DFT results

* NaFeF4 (space group Cmcm): r2SCAN+U (remark: the magnetic order is undecided) magnetization M 0.83 μ_B/atom
* Nb2VO6 (space group P21/c): r2SCAN+U magnetization M 0.00 μ_B/atom
* CsMnFeS3 (space group C2221): HSE06 magnetization M 0.00 μ_B/atom
* CsNiMnF6 (space group Imma): r2SCAN magnetization M 0.00 μ_B/atom
* ZnBe2Cl6 (space group P-4n2): PBE magnetization M 0.00 μ_B/atom
* Na3MgHP2O8 (space group P-1): HSE06 magnetization M 0.00 μ_B/atom
* Rh3Pb2Bi (space group P-62m): r2SCAN magnetization M 0.00 μ_B/atom
* Zn(CN)2 (space group P42nm): HSE06 magnetization M 0.00 μ_B/atom
* CuMnOF2 (space group C2/m): r2SCAN+rVV10 magnetization M 0.00 μ_B/atom
* KNaMo6Se6 (space group P-6): r2SCAN magnetization M 0.00 μ_B/atom
* Cs2TlCuF6 (space group Fm-3m): r2SCAN magnetization M 0.00 μ_B/atom
* ThSiF8 (space group Amm2): r2SCAN+rVV10 magnetization M 0.00 μ_B/atom
* Li2Al2SeS3 (space group Pc): r2SCAN+rVV10 magnetization M 0.00 μ_B/atom
* La2GeI2 (space group P-3m1): r2SCAN+D4 magnetization M 0.00 μ_B/atom
* LiB5S2 (space group I422): PBE magnetization M 0.00 μ_B/atom
* NiCoTc2O6 (space group R-3): r2SCAN+rVV10 magnetization M 0.10 μ_B/atom
* AcIn3 (space group Pm-3m): r2SCAN magnetization M 0.00 μ_B/atom
* Rh16Sn6Si7 (space group Fm-3m): r2SCAN magnetization M 0.00 μ_B/atom
* Pt5SbTe4 (space group R3m): r2SCAN magnetization M 0.00 μ_B/atom
* CaPt(CN)2 (space group Imma): r2SCAN magnetization M 0.00 μ_B/atom
* Co2BeGe2 (space group Pnma): r2SCAN magnetization M 0.00 μ_B/atom
* K2CaZnF6 (space group Fm-3m): r2SCAN magnetization M 0.00 μ_B/atom
* SrGe2N2 (space group P-3m1): r2SCAN magnetization M 0.00 μ_B/atom
* Ba2MgIrO6 (space group Fm-3m): r2SCAN magnetization M 0.00 μ_B/atom